[DFT (r2SCAN)] single interstitial La atom in a-Y2O3, charge q = +3, average of all cells (remark: a learned potential made the glass): atoms-in-molecules charge of La at the migration TS = 2.05 e, net spin moment at the transition state of migration = 0.0 Bohr magnetons, La nearest-neighbor distance at the top of the migration barrier = 2.19 angstrom, distortion energy of the amorphous matrix at the saddle point for migration = 6.08 eV